| formula | symmetry | system | theory | remark | result |
|---|---|---|---|---|---|
| ZnPt<sub>8</sub>Sr<sub>3</sub> | Cm, #8 | V<sub>Pt</sub><sup>0</sup> (site 1 of 4), 36-atom simulation cell | r²SCAN | doubtful: a reported test of magnetic order or of stability may not show what is said of it | largest shift of a host atom 0.765 Å |
| In<sub>3</sub>Ni<sub>2</sub> | P-3m1, #164 | Cu<sub>In</sub> (11-fold site), site fraction 1/18 | r²SCAN | doubtful | substitution energy 0.75 eV |
| CaB<sub>2</sub>NbO<sub>6</sub> | R-3, #148 | V<sub>Ca</sub><sup>0</sup>, 40-atom simulation cell | r²SCAN | - | density of states within about 0.4 eV of the Fermi level 0.471 states/eV per atom |
| NbZr<sub>3</sub>N<sub>4</sub>(11-20) slab | R-3m, #166 | 6.4 Å thick film | HISS | - | density of states within about 0.2 eV of the Fermi level 0.361 states/eV per atom |
| MoZr<sub>2</sub>Ge<sub>2</sub> | P4/mbm, #127 | - | optB88-vdW | - | density of states within about 0.4 eV of the Fermi level 0.401 states/eV per atom |
| V<sub>5</sub>Se<sub>4</sub> | I4/m, #87 | Si<sub>V</sub> (12-fold site), 6.67% Si-doped | PBEsol | - | density of states within about 0.4 eV of the Fermi level 0.850 states/eV per atom |
| Cu<sub>4</sub>PdSb | F-43m, #216 | V<sub>Sb</sub><sup>0</sup>, 24-atom simulation cell | HLE17 | - | density of states within about 0.4 eV of the Fermi level 0.336 states/eV per atom |
| In<sub>4</sub>Sr<sub>2</sub>O<sub>7</sub>N | P1, #1 | long dopant–dopant distance | r²SCAN | - | net spin moment of the cell 2 μB; largest spin moment on one atom 0.744 μB; interaction energy of the pair (negative for attraction) 0.021 eV |
| Al<sub>8</sub>CuCo<sub>5</sub>Ni<sub>2</sub> | Amm2, #38 | - | BEEF-vdW | doubtful: it includes the strain energy of another functional's geometry | formation energy -0.55 eV per atom |
| Cu<sub>4</sub>Ni | I4/mmm, #139 | V<sub>Cu</sub><sup>0</sup> (next to 8 Cu and 4 Ni), 25-atom simulation cell | HSE06 | - | density of states within about 0.4 eV of the Fermi level 0.325 states/eV per atom |
| YRuZn2 | I4/mmm | neutral Ru vacancy, 32-atom cell | PBEsol | - | density of states within about 0.4 eV of the Fermi level 0.408 states/eV per atom |
| SnCuZr | P31m, #157 | Cu<sub>Zr</sub><sup>0</sup>, vs. pure elements, 27 atoms/cell | r²SCAN | - | formation energy 1.48 eV |
| WSSe | Pnnm, #58 | 2D sheet, layer count 2 | sX-LDA | - | ionization potential 5.63 eV |
| triclinic CaGe<sub>2</sub>O<sub>5</sub> | - | Br<sub>O</sub> (site 1 of 5), site fraction 1/20 | PBEsol | - | substitution energy 5.00 eV |
| IrBa<sub>2</sub>O<sub>3</sub>(001) slab | Immm, #71 | 13.3 Å thick film | BEEF-vdW | - | density of states within about 0.2 eV of the Fermi level 0.309 states/eV per atom |
| C15 NbCr2 | Fd-3m | Na substituting for Nb, 1 in 8 | LDA | - | density of states within about 0.4 eV of the Fermi level 0.928 states/eV per atom |
| ordered La<sub>2</sub>S<sub>0.5</sub>Se<sub>2.5</sub> | Immm, #71 | V<sub>La</sub><sup>0</sup> (next to 6 Se), 30-atom simulation cell | HSE06 | - | calculated widest gap near the Fermi level 1.158 eV; calculated gap between filled and empty levels 0.000 eV |
| NiPdFe | P-6m2, #187 | - | HSE06 | - | calculated band gap 0.00 eV |
| Ir<sub>6</sub>FeW | P4/mmm, #123 | Ir<sub>Fe</sub><sup>0</sup>, 32-atom simulation cell | PBEsol | - | density of states within about 0.4 eV of the Fermi level 0.723 states/eV per atom; spin polarisation near the Fermi level -1.37 %; net spin moment of the cell 2.996 μB; largest spin moment on one atom 2.999 μB |
| Sn<sub>7</sub>CdO<sub>8</sub> | Pmm2, #25 | - | rVV10 | without LO-TO splitting | highest zone-center phonon frequency 467 cm⁻¹ |
| AlN | F-43m | Ag substituting for Al, 1 in 27 | HSE06 | doubtful: it includes the strain energy of another functional's geometry | substitution energy 8.60 eV |
| AlNb<sub>2</sub>Ta(110) slab | P4/mmm, #123 | 7.2 Å thick film | HSE06 | doubtful: it includes the strain energy of another functional's geometry | surface energy 2.44 J/m² |
| ordered In<sub>0.5</sub>Al<sub>0.5</sub>As | Amm2, #38 | Pb<sub>In</sub> (8-fold site), site fraction 1/12 | HSE06 | - | substitution energy 0.11 eV |
| SnCdK<sub>2</sub>S<sub>4</sub> | C2, #5 | I<sub>S</sub> (site 2 of 2), 6.25% I-doped | r2SCAN0 | - | calculated gap between filled and empty levels 2.039 eV; net spin moment of the cell 1 μB; largest spin moment on one atom 0.267 μB |